DFT results

RPBE//rev-vdW-DF2 run on reaction Cu(CH3C(O)CHC(CH2)O)(acac)* → Cu(acac)* + CH3C(O)CHC(CH2)O* on Al/Cu-terminated θ-CuAl2(101), acac: acetylacetonate (remark: the saddle has no imaginary mode on a rigid slab; further bonds break past the saddle) finished: activation barrier from the adsorbed reactant = 0.02 eV
r²SCAN+rVV10//rev-vdW-DF2 run on CH3OH(ad) → CH2OH(ad) + H(ad) on Cp/Rh(211) (Cp precoverage 1.7 × 10¹⁴ cm⁻²), 1.78 nm² surface supercell (remark: the same calculation in rev-vdW-DF2 missed its lab check on clean surfaces' barriers; the search may have missed a lower arrangement of the layer; the slab's lower magnetic state isn't used) finished: activation barrier from the adsorbed reactant = 0.47 eV, reverse activation barrier from the separately adsorbed products = 0.96 eV
r²SCAN+rVV10//rev-vdW-DF2 run on surface reaction Ru(dmbd)(CO)3* -> Ru(CH3C(CH)C(CH2)CH3)(CO)3* + H* over the (0001) facet of Ru precovered with 7.5 CO per nm², 1.59 nm² cell, dmbd: 2,3-dimethylbutadiene (remark: the same calculation in rev-vdW-DF2 missed its lab check on clean surfaces' barriers; the barrier may be too high, as the path starts above the reactants' lowest state; only an estimate, as no saddle converged) finished: activation barrier from the adsorbed reactant = 1.04 eV, energy of the transition state relative to the gas-phase reactant = -2.89 eV
optB88-vdW//rev-vdW-DF2 run on the reaction Hf(CH3)(NH3)Cp2* → Hf(NH3)Cp2* + CH3* on Hf/N-terminated HfN(100) (remark: the same calculation in rev-vdW-DF2 missed its lab check; only an estimate, as no saddle converged) finished: activation barrier from the adsorbed reactant = 0.53 eV
r²SCAN+rVV10//rev-vdW-DF2 run on reaction Pt(CH3)3(Cp)* → Pt(CH3)3* + (Cp)* on Pt(111) (remark: the same calculation in rev-vdW-DF2 missed its lab check; only an estimate, as no saddle converged) finished: activation barrier from the adsorbed reactant = 0.49 eV, energy of the transition state relative to the gas-phase reactant = -1.17 eV
optB88-vdW//rev-vdW-DF2 run on the reaction Ni(iPr-dad)2* → Ni(iPr-dad)* + iPr-dad* on Ni/Si-terminated NiSi(010) (axes b < a < c), iPr-dad: 1,4-diisopropyl-1,4-diazabutadiene (remark: the same calculation in rev-vdW-DF2 missed its lab check; the surface itself rearranges; the barrier may be far too high, as the path may not begin at the reactant's lowest pose; the saddle is mainly another motion than the bond's breaking) finished: activation barrier from the adsorbed reactant = 0.75 eV, energy of the transition state relative to the gas-phase reactant = -2.65 eV
rev-vdW-DF2 run on elementary step SiCl4* → SiCl3* + Cl* on CoSi2(111) (Si termination) with CH2CHCH2 pre-adsorbed at 6.3 per nm², 1.12 nm² surface supercell (remark: this method missed its lab check on clean surfaces' barriers; the surface itself rearranges; the barrier may be too high, as the path starts above the reactants' lowest state; the layer rearranges into a higher form than its reference, and a lower one may exist; the search may have missed a lower arrangement of the layer; the barrier may be too low, as DFT didn't follow the whole path) finished: activation barrier from the adsorbed reactant = 2.40 eV
RPBE//rev-vdW-DF2 run on elementary step SiH2Br* + * → SiHBr* + H* on Mo5Si3(110) with Si termination finished: activation barrier from the adsorbed reactant = 0.79 eV
r²SCAN+rVV10//rev-vdW-DF2 run on the reaction Al(CH3)3* → Al(CH3)2* + CH3* on Al/Rh-terminated RhAl(110) precovered with 5.9 Cl per nm², 1.01 nm² cell (remark: the same calculation in rev-vdW-DF2 missed its lab check on clean surfaces' barriers; the layer rearranges into a higher form than its reference, and a lower one may exist) finished: activation barrier from the adsorbed reactant = 0.40 eV, reverse activation barrier from the separately adsorbed products = 0.76 eV, energy of the transition state relative to the gas-phase reactant = -0.77 eV
rev-vdW-DF2 run on reaction SiH3N(CH3)2* → N(CH3)2* + SiH3* on Si-terminated IrSi(011) (axes b < a < c) precovered with 7.6 Si per nm², 1.57 nm² surface supercell (remark: this method missed its lab check on clean surfaces' barriers) finished: activation barrier from the adsorbed reactant = 0.40 eV, energy of the transition state relative to the gas-phase reactant = -0.58 eV
rev-vdW-DF2 run on (CH3)3CN ligand dissociation Mo((CH3)3CN)2Cl2* → Mo((CH3)3CN)Cl2* + (CH3)3CN* on molybdenum(110) at an B precoverage of 24.0 nm⁻², 1.75 nm² surface supercell (remark: this method missed its lab check on clean surfaces' barriers; an adsorbed state may be short-lived; the barrier may be far too high, as the path may not begin at the reactant's lowest pose; the search may have missed a lower arrangement of the layer) finished: activation barrier from the adsorbed reactant = 2.33 eV
rev-vdW-DF2 run on reaction Al(dmap)I* → AlI* + dmap* on Al-terminated NiAl(100), dmap: 1-dimethylamino-2-propoxide (remark: this method missed its lab check; the barrier may be far too high, as the path may not begin at the reactant's lowest pose; DFT didn't follow the whole path) finished: activation barrier from the adsorbed reactant = 0.72 eV
r²SCAN+rVV10//rev-vdW-DF2 run on *Ru(OH) → *RuO + *H on the Al/Ru-terminated RuAl(110) facet (remark: the same calculation in rev-vdW-DF2 missed its lab check; the slab's lower magnetic state isn't used) finished: activation barrier from the adsorbed reactant = 1.12 eV
r²SCAN+rVV10//rev-vdW-DF2 run on H abstraction from the hfac ligand, Ir(hfac)(CO)2* → Ir(CF3C(O)CC(CF3)O)(CO)2* + H*, on CH3-covered Ir(211) (5.5 nm⁻²), 1.82 nm² cell, hfac: hexafluoroacetylacetonate (remark: the same calculation in rev-vdW-DF2 missed its lab check on clean surfaces' barriers) finished: activation barrier from the adsorbed reactant = 0.88 eV, energy of the transition state relative to the gas-phase reactant = -2.51 eV, energy of the transition state less that on the clean surface, both relative to the gas = 0.93 eV
r²SCAN+rVV10//rev-vdW-DF2 run on reaction Sc(MeCp)3* → Sc(cyclo[C(CH2)CHCHCHCH])(MeCp)2* + H* on Al/Sc-terminated Al3Sc(111) precovered with 15.3 Al per nm², 2.03 nm² surface supercell (remark: the same calculation in rev-vdW-DF2 missed its lab check on clean surfaces' barriers; the surface itself rearranges) finished: activation barrier from the adsorbed reactant = 1.14 eV, energy of the transition state relative to the gas-phase reactant = -0.14 eV
r²SCAN+rVV10//rev-vdW-DF2 run on surface reaction Mo(NH3)P(PF3)(ads) → Mo(NH3)P(ads) + PF3(ads) on Mo/N-terminated β-Mo2N(001) (remark: the same calculation in rev-vdW-DF2 missed its lab check; only an estimate, as no saddle converged; further bonds break past the saddle; the top lies below the separated reactants or products) finished: activation barrier from the adsorbed reactant = 0.19 eV
RPBE//rev-vdW-DF2 run on elementary step HF* → F* + H* on the Si-terminated Mo3Si(110) surface bearing 17.7 pre-adsorbed F per nm², 1.35 nm² surface supercell (remark: the surface itself rearranges; the barrier may be too high, as the path starts above the reactants' lowest state; the layer rearranges into a higher form than its reference, and a lower one may exist) finished: activation barrier from the adsorbed reactant = 2.46 eV
rev-vdW-DF2 run on surface reaction SiF3N(CH3)2_ads → N(CH3)2_ads + SiF3_ads at the Si/Ti-terminated (0001) surface of Ti5Si3 (remark: this method missed its lab check; the program warned about an electronic state) finished: activation barrier from the adsorbed reactant = 0.53 eV, energy of the transition state relative to the gas-phase reactant = -1.57 eV
r²SCAN+rVV10//rev-vdW-DF2 run on H-transfer step from adsorbed CH3C(CH3)OH to the W(110) surface, CH3C(CH3)OH* → CH3C(CH2)OH* + H* (remark: the same calculation in rev-vdW-DF2 missed its lab check) finished: activation barrier from the adsorbed reactant = 0.36 eV
rev-vdW-DF2 run on reaction Ni(CH2CHCH2)(Cp)* → Ni(CH2CHCH)(Cp)* + H* on Ni-terminated δ-Ni2Si(100) (axes b < a < c) precovered with 5.7 CH3 per nm², 1.05 nm² surface supercell (remark: this method missed its lab check on clean surfaces' barriers; the layer rearranges into a higher form than its reference, and a lower one may exist) finished: activation barrier from the adsorbed reactant = 1.03 eV, energy of the transition state relative to the gas-phase reactant = 0.38 eV
rev-vdW-DF2 run on rearrangement cyclo[CH(CH3)CH2N(CH3)2SiO]* → SiN(CH2CH(CH3)(O))(CH3)2* on Ni (111) (remark: this method missed its lab check) finished: activation barrier from the adsorbed reactant = 1.34 eV
rev-vdW-DF2 run on the reaction HF* → F* + H* on Si-terminated ZrSi2(021) (axes c < a < b) (remark: this method missed its lab check) finished: activation barrier from the adsorbed reactant = 0.02 eV, energy of the transition state relative to the gas-phase reactant = -0.43 eV
r²SCAN+rVV10//rev-vdW-DF2 run on elementary step CHCCHCC* → CCCHCC* + H* over Al/Co-terminated CoAl(110) with 14.3 Al adatoms per nm², 0.91 nm² surface supercell (remark: the same calculation in rev-vdW-DF2 missed its lab check on clean surfaces' barriers; the surface itself rearranges; the slab's lower magnetic state isn't used) finished: activation barrier from the adsorbed reactant = 1.78 eV, reverse activation barrier from the separately adsorbed products = 1.38 eV, energy of the transition state less that on the clean surface, both relative to the gas = 2.31 eV
rev-vdW-DF2 run on the reaction AlH(CH3)2* → Al(CH3)2* + H* on Al-terminated Al3Ti(110) precovered with 6.4 I per nm², 1.4 nm² cell (remark: this method missed its lab check on clean surfaces' barriers; the surface itself rearranges; the layer rearranges into a lower form than its reference; an adsorbed state may be short-lived; the layer has a lower arrangement that the search missed; the barrier may be far too high, as the path may not begin at the reactant's lowest pose; counts from the reactant's rearranged layer; the top may be too high, as its layer is in a higher form than the reactant's) finished: activation barrier from the adsorbed reactant = 0.34 eV